DFT results

Pb2MgSSe2 (Imm2, No. 44) by WC (remark: doubtful: it includes the strain energy of another functional's geometry) -> formation energy -0.8 eV per atom
Pb4Cd2SnTe7 (R3m) by MACE-MPA-0 (machine-learned potential) -> formation energy -0.4 eV per atom
Cs2ZnMgI2Br4 (I4/mmm, No. 139) by r²SCAN+SOC (remark: doubtful: it includes the strain energy of another functional's geometry) -> formation energy -1.6 eV per atom
Y2SnAlC (P4/mmm) by PET-OMat-S (machine-learned potential) -> formation energy -0.5 eV per atom
ZrMo2VSi4 (Pmm2) by PBEsol -> formation energy -0.3 eV per atom
AlB2-type CrB2 (P6/mmm, No. 191) by RPA@PBEsol (remark: doubtful: it includes the strain energy of another functional's geometry) -> formation energy -0.3 eV per atom [experiment: formation enthalpy = -30 kcal/mol (hexagonal)]
ZrAl2Ga (P4/mmm, No. 123) by r2SCAN -> formation energy -0.5 eV per atom
Ba3Mg2As4 (C2/m) by SCAN (remark: doubtful: it includes the strain energy of another functional's geometry) -> formation energy -1.2 eV per atom